DFT results

Calculations on orthorhombic Zr$_{3}$TiO$_{8}$ (C222) (-1.5% equibiaxial strain in (100)) with DFT (PBEsol) yield a longest distance from Ti to its first shell of neighbours of 2.008 Å and a strain normal to the (100) plane of 1.869 %.

With DFT (PBEsol), we obtain for orthorhombic TiPdSi$_{2}$ (Pmc2$_{1}$) (-2.4% axial strain in the [001] direction) a longest distance from Ti to its first shell of neighbours of 2.795 Å and a mean transverse strain of 0.806 %.

With DFT (PBEsol), we obtain for orthorhombic HfWTi$_{2}$O$_{8}$ (C222) (+3% equibiaxial strain in (001)) a longest distance from Ti to its first shell of neighbours of 2.041 Å and a strain normal to the (001) plane of -3.756 %.

With DFT (PBE), we obtain for orthorhombic Li$_{4}$TiO$_{4}$ (Cmcm) a longest distance from Ti to its first shell of neighbours of 1.841 Å.

With r2SCAN meta-GGA, we obtain for monoclinic ZrTiNb$_{4}$N$_{6}$ (C2) (under 6 GPa) a longest distance from Ti to its first shell of neighbours of 2.144 Å and a change in volume of -1.929 %.

With r2SCAN meta-GGA, we obtain for orthorhombic Ti$_{3}$Mo$_{5}$N$_{8}$ (Pmm2) (+3% axial strain in the [001] direction) a longest distance from Ti to its first shell of neighbours of 2.228 Å and a mean transverse strain of -0.636 %.

With DFT (PBEsol), we obtain for orthorhombic HfTiO$_{4}$ (Pmn2$_{1}$) (-2.4% equibiaxial strain in (010)) a longest distance from Ti to its first shell of neighbours of 1.985 Å and a strain normal to the (010) plane of 1.856 %.

Calculations on TiSi2O6 (C2) (+0.8% uniaxial strain along [010]) with DFT (PBEsol) yield a longest distance from Ti to its first shell of neighbours of 1.806 Å.

Calculations on monoclinic Ti$_{3}$NiSi$_{4}$ (Pm) (-1.5% axial strain in the [001] direction) with DFT (PBE) yield a longest distance from Ti to its first shell of neighbours of 3.360 Å and a mean transverse strain of 0.551 %.

With PBE+D3(BJ), we obtain for monoclinic TiMoS$_{4}$ (P2/m) (+2% equibiaxial strain in (001)) a longest distance from Ti to its first shell of neighbours of 2.422 Å and a strain normal to the (001) plane of -0.859 %.

Calculations on orthorhombic TiTaRuCo$_{5}$ (Pmm2) (-1% equibiaxial strain in (100)) with r2SCAN meta-GGA yield a longest distance from Ti to its first shell of neighbours of 2.592 Å and a strain normal to the (100) plane of 1.022 %.

Calculations on monoclinic Ti$_{3}$Cr$_{3}$S (Cm) (+2.4% equibiaxial strain in (010)) with DFT-LDA yield a longest distance from Ti to its first shell of neighbours of 3.134 Å and a strain normal to the (010) plane of -2.022 %.

Calculations on monoclinic TiSe$_{2}$O$_{6}$ (P2$_{1}$/c) (+1.5% equibiaxial strain in (100)) with DFT (PBE) yield a longest distance from Ti to its first shell of neighbours of 1.980 Å and a strain normal to the (100) plane of -0.755 %.

Calculations on orthorhombic SrPbTi$_{2}$O$_{6}$ (Pmm2) (under 4 GPa) with DFT (PBE) yield a longest distance from Ti to its first shell of neighbours of 1.993 Å and a change in volume of -11.54 %.

With DFT (PBEsol), we obtain for orthorhombic TiTaNb$_{2}$Co$_{4}$ (Amm2) (-0.8% axial strain in the [001] direction) a longest distance from Ti to its first shell of neighbours of 2.846 Å and a mean transverse strain of 0.304 %.

With DFT (PBEsol), we obtain for ZrTi2VSi4 (Pmmm) a longest distance from Ti to its first shell of neighbours of 2.943 Å.